DFT results

Q: What does HSE06 give for As substituting for N in MgZr3N [Pmmm] (1 in 6)?
A: The energy of substitution is 3.5 eV.

Task: estimate the r2SCAN+D4 result for a neutral v_Cs center (14-fold site) in Cs5CuBi2 [#166] (32 atoms per supercell, pure elements as reference).
Answer: defect formation energy 0.8 eV

Q: What does r2SCAN give for a Sc2FePt(110) slab [#123] (6.7 Å thick)?
A: The surface formation energy is 1.5 J m⁻².

Task: estimate the BLYP result for Au2SeSO8 [#81] (remark: doubtful: it includes the strain energy of another functional's geometry).
Answer: formation energy -0.2 eV per atom

Task: estimate the r2SCAN result for a CdHg4Te5(100) slab [#44] (4.6 Å thick).
Answer: average nearest-neighbor distance ⟨d_NN⟩ 2.761 Å, slab thickness d between the centres of the outermost atoms 2.837 Å and shortest interatomic contact 2.760 Å

Task: estimate the r2SCAN result for Co5PtAl8 [#10].
Answer: near-Fermi-level density of states (DOS, window half-width ≈ 0.4 eV) 0.558 states/eV per atom and alloy formation enthalpy from the R-3m parent compounds Pt3Al4 and Co3Al4 11.00 meV atom⁻¹

Q: What does HSE06 give for a Ni3AuSn6(11-20) slab [#166] (4.3 Å thick) (remark: doubtful)?
A: The near-Fermi-level density of states (DOS, window half-width ≈ 0.2 eV) is 0.392 states/eV per atom.

Task: estimate the r2SCAN result for Y3SnTe2 [#71].
Answer: near-Fermi-level density of states (DOS, window half-width ≈ 0.4 eV) 0.327 states/eV per atom

Q: What does HSE06 give for Cd2ZnSSe2 [P3m1]?
A: The theoretical largest energy gap near the Fermi level is 1.608 eV and the theoretical occupied-unoccupied gap is 1.608 eV.

Q: What does BLYP give for a neutral Ca-on-Pd antisite in CaPd4Au8 [C2/m] (26-atom cell, from the pure elements) (remark: doubtful: it includes the strain energy of another functional's geometry)?
A: The defect formation energy is -0.4 eV.

Q: What does HSE06 give for Cu8GaSi2 [#71]?
A: The atomic volume is 13 Å^3/atom.

Task: estimate the MGGAC result for a NaClF2(10-10) slab [#166] (8.6 Å thick).
Answer: EA 4.8 eV

Q: What does PET-OMat-S (machine-learned potential) give for TaCo [#63]?
A: The atomic volume is 14 Å^3/atom.

Q: What does r2SCAN+D3(BJ)-ATM give for a neutral Ga vacancy (site 4 of 5) in In2Ga5AlP8 [P3m1] (48-atom cell) (remark: doubtful)?
A: The theoretical largest energy gap near the Fermi level is 0.857 eV.

Q: What does BEEF-vdW give for MoPt5 [#189] (remark: doubtful: it includes the strain energy of another functional's geometry)?
A: The formation energy is -0.1 eV per atom.

Task: estimate the HISS result for a KInO2(11-20) slab [#194] (6.6 Å thick).
Answer: theoretical minimum vertical band gap 4.056 eV